First-principles data

formula	symmetry	system	theory	remark	result
amorphous SiO2 with 4.1 OH per nm²	-	band of the symmetric Ru-C stretch of CH bonded to two C and Ru (mixed with the Ru-O stretch of OH bonded to Ru and Si; one mode per cell) at the reacting site before the step O-H* + O-Ru(C5H5)* → (O)2Ru* + CpH (earlier: RuCp2 binds at O-H and loses Cp as CpH), 1.5 nm² cell	PBEsol	not checked against measurements; one small patch, and a learned potential made the glass; less sure, as it couples to atoms that were held; rough, from few k-points	infrared intensity (per cell, summed over both in-plane directions) 69 km/mol
W	Im-3m	free-standing 1.12 nm thick (110) film, 5 atomic layers, with 7 N atoms/nm² adsorbed in an ordered layer on the top face	RPBE on rescaled r2SCAN geometries	this method missed its lab check on elements' work functions	work function (mean of the top and bottom faces) 5.05 eV